DFT results

HISS run on V₃W (110) surface (space group Fm-3m), 4.3 Å slab finished: density of states within about 0.2 eV of the Fermi level = 1.117 states/eV per atom
r2SCAN+D4 run on SSe₂Zn₃ (space group P3m1), neutral missing Zn atom (site 4 of 6), 36-atom cell, chemical potentials of the pure elements finished: formation energy = 4.32 eV
DFT-r2SCAN run on PtSe₄, Pd on the Pt site in a sheet, 1 out of 4 finished: work function = 5.16 eV
WC run on Lu2Ge2O7 (space group C2/m), N substituting for O (site 3 of 3), 1 in 21 finished: net spin moment of the cell = 1 μB, largest spin moment on one atom = 0.750 μB
DFT-HSE06 run on Cd₂MgSTe₂ (space group Cm) finished: calculated band gap = 1.86 eV
LAK run on K2MnH6 (space group Fm-3m), Re substituting for Mn, 1 in 4 finished: net spin moment of the cell = 10 μB, largest spin moment on one atom = 3.194 μB
r2SCAN+rVV10 run on Mg3Hf2TaN6 (space group C2/m), neutral O interstitial, 36-atom cell, from the pure elements (remark: doubtful: it includes the strain energy of another functional's geometry) finished: formation energy = -0.38 eV
MACE-MPA-0 (machine-learned potential) run on In₅Ir (space group I4/mcm), neutral interstitial B, 24-atom cell, Ir-rich growth conditions finished: formation energy = 2.31 eV